## aqueous reaction of water with the SiGe model cluster SiF3-Ge(GeH3)3 that breaks the Si–Ge bond, 3 further explicit waters, in pure water, associative path
r²SCAN-D4/SMD//B3LYP-D4 results
remark: this method missed its lab check; in ωB97M-V/SMD it lies below a neighboring minimum, so is no barrier from that side
ΔG(separated reactants → H-transfer TS3) at 25 °C: 25.0 kJ/mol

## aqueous reaction ZrF3-OSi(OH)3 + F⁻ (Zr–O cleavage, Zr silicate cluster model), 3 further explicit waters, etchant at 1 mol/L, a path on which the metal first binds the new group
ωB97M-V/C-PCM//B3LYP-D4 results
remark: this method missed its lab check; no saddle was found, so a constrained structure stands in for it; includes the metal's uptake of water; the metal may hold too few waters; forms with a further bridge, which can be much lower, were left out
Gibbs free energy of TS3 (Zr-O bond cleavage) relative to the separated reactants at 25 °C: -87.3 kJ/mol

## cleavage of the Si–H bond in Si(SiH3)2(OH)-H (Si cluster model) by aqueous OH⁻, 3 further explicit waters, etchant at 1 mol/L, associative path
PBE0-D3(BJ)/SMD//B3LYP-D4 results
remark: this method missed its lab check; in ωB97M-V/SMD it lies below a neighboring minimum, so is no barrier from that side
ΔG(separated reactants → H-transfer TS3) at 25 °C: 21.5 kJ/mol

## H2O2-driven scission of the Hf–O bond of Hf(OH)3–OZr(OH)3, a cluster model of doped or mixed HfO2, in aqueous solution without O–O scission, 3 further explicit waters, etchant at 1 mol/L, a path on which the metal first binds the new group
LC-ωPBE-D3(BJ)/SMD//B3LYP-D4 results
remark: this method missed its lab check; in ωB97M-V/SMD it lies below a neighboring minimum, so is no barrier from that side; includes the metal's uptake of water; the metal may hold too few waters; forms with a further bridge, which can be much lower, were left out
ΔG(separated reactants → H-transfer TS3) at 25 °C: -109.1 kJ/mol

## cleavage of the Si–N bond in the cluster model Si(OSiH3)2(NH2)–NHSiH3 of silicon oxynitride by two HF in water, 3 further explicit waters, etchant at 1 mol/L, its parts already together, associative path
r²SCAN-D4/SMD//B3LYP-D4 results
remark: this method missed its lab check; in ωB97M-V/SMD it lies below a neighboring minimum, so is no barrier from that side
Gibbs free energy of TS3 (Si-F bond formation) relative to the separated reactants at 25 °C: -21.5 kJ/mol
fourth transition-state free energy with respect to infinitely separated reactants (silicon–nitrogen bond cleavage, 25 °C): -54.2 kJ/mol

## the aqueous cleavage of the Ge-Ge bond of Ge(OGeH3)3-GeH3 (a cluster model of germanium under its native oxide) by F⁻, 3 further explicit waters, etchant at 1 mol/L, associative path
ωB97M-V/SMD//B3LYP-D4 results
remark: this method missed its lab check; the vibrations don't confirm a saddle
Gibbs free energy of TS3 (Ge-O bond formation) relative to the separated reactants at 25 °C: 129.5 kJ/mol

## aqueous reaction of water with the SiGe model cluster SiF3-Ge(SiH3)3 that breaks the Si–Ge bond, 3 further explicit waters, in pure water, associative path
r²SCAN-D4/SMD//B3LYP-D4 results
remark: this method missed its lab check; in ωB97M-V/SMD it lies below a neighboring minimum, so is no barrier from that side
ΔG(separated reactants → H-transfer TS3) at 25 °C: 13.0 kJ/mol

## cleavage of the Si–Si bond in the Si cluster model Si(SiH3)F2-SiH3 by aqueous OH⁻, no further explicit waters, etchant at 1 mol/L, associative path
ωB97M-V/C-PCM//B3LYP-D4 results
remark: this method missed its lab check; in ωB97M-V/SMD it lies below a neighboring minimum, so is no barrier from that side; with so few waters the separated reactants lie too high, so the etchant seems too reactive
ΔG(separated reactants → H-transfer TS3) at 25 °C: -123.8 kJ/mol

## cleavage of the Si–H bond in SiH(SiH3)(OH)-H (Si cluster model) by aqueous OH⁻, 3 further explicit waters, etchant at 1 mol/L, associative path
ωB97M-V/SMD//B3LYP-D4 results
remark: this method missed its lab check; in ωB97M-V/SMD it lies below a neighboring minimum, so is no barrier from that side
ΔG(separated reactants → H-transfer TS3) at 25 °C: 11.9 kJ/mol

## SiF3–AsH2 cluster model of As-doped silicon with its Si–As bond cleaved by OH⁻ in aqueous solution, 3 further explicit waters, etchant at 1 mol/L, associative path
LC-ωPBE-D3(BJ)/SMD//B3LYP-D4 results
remark: this method missed its lab check; in ωB97M-V/SMD it lies below a neighboring minimum, so is no barrier from that side
ΔG(separated reactants → H-transfer TS3) at 25 °C: -21.5 kJ/mol
TS4 Gibbs energy ΔG referenced to the separate reactants at 25 °C (transfer of hydrogen): -14.9 kJ/mol

## the aqueous cleavage of the Si-C bond of SiF3-C(SiH3)3 (a cluster model of SiC or SiCO) by F⁻, 3 further explicit waters, etchant at 1 mol/L, associative path
ωB97M-V/SMD//B3LYP-D4 results
remark: this method missed its lab check; no saddle was found, so a constrained structure stands in for it
Gibbs energy of the third transition state relative to the separated reactants (Si-C breaks, 25 °C): 74.6 kJ/mol

## the aqueous cleavage of the Si-Si bond of SiF2-Si on an edge of a ten-atom cage cut from silicon and capped with H, as on a (100) face (a cluster model of silicon) by F⁻ with NH4⁺, 3 further explicit waters, etchant at 1 mol/L, its parts already together, associative path
r²SCAN-D4/SMD//B3LYP-D4 results
remark: this method missed its lab check; in ωB97M-V/SMD it lies below a neighboring minimum, so is no barrier from that side
Gibbs free energy of TS3 (Si-O bond formation) relative to the separated reactants at 25 °C: 39.4 kJ/mol

## HF-induced splitting of Si(OH)2F-OSiH3 (SiO2 model cluster) at its Si–O bond under aqueous conditions, 4 further explicit waters, etchant at 1 mol/L, associative path
LC-ωPBE-D3(BJ)/SMD//B3LYP-D4 results
remark: this method missed its lab check; in ωB97M-V/SMD it lies below a neighboring minimum, so is no barrier from that side
Gibbs free energy of TS3 (Si-O bond cleavage) relative to the separated reactants at 25 °C: 42.6 kJ/mol

## the aqueous cleavage of the Ge-O bond of Ge(GeH3)3-OH (a cluster model of germanium) by HF2⁻, 3 further explicit waters, etchant at 1 mol/L, associative path
ωB97M-V/SMD//B3LYP-D4 results
remark: this method missed its lab check; no saddle was found, so a constrained structure stands in for it
Gibbs free energy of TS3 (Ge-O bond cleavage) relative to the separated reactants at 25 °C: 23.3 kJ/mol

## cleavage of the Si–Si bond in the Si cluster model SiF3-SiH(SiH3)2 by aqueous OH⁻, 3 further explicit waters, etchant at 1 mol/L, associative path
PBE0-D3(BJ)/SMD//B3LYP-D4 results
remark: this method missed its lab check; in ωB97M-V/SMD it lies below a neighboring minimum, so is no barrier from that side
ΔG(separated reactants → H-transfer TS3) at 25 °C: -34.1 kJ/mol
TS4 Gibbs energy ΔG referenced to the separate reactants at 25 °C (transfer of hydrogen): -26.3 kJ/mol

## the aqueous cleavage of the Si-N bond of SiF3-NHBH2 (a cluster model of SiBN) by HF with H3O⁺, 3 further explicit waters, etchant at 1 mol/L, its parts already together, associative path
r²SCAN-D4/SMD//B3LYP-D4 results
remark: this method missed its lab check; in ωB97M-V/SMD it lies below a neighboring minimum, so is no barrier from that side
Gibbs free energy of TS3 (Si-N bond cleavage) relative to the separated reactants at 25 °C: 13.6 kJ/mol